Calculated properties

low-density non-crystalline InGaZnO4 (mass density 5.24 g/cm³), O atom (bonded to 1 In, 1 Ga and 1 Zn; to 1 In and 2 Ga without the defect; 1.82 Å from the defect) at an O vacancy (charge +2; the missing O was bonded to 1 Ga and 2 Zn; nearest metals Zn at 1.9 Å, Zn at 2.0 Å, Ga at 2.2 Å, Zn at 3.3 Å and Ga at 3.5 Å) by HSE06 on r²SCAN geometries (remark: such values missed their lab check; a learned potential made the glass) -> ¹⁷O C_Q 4.43 MHz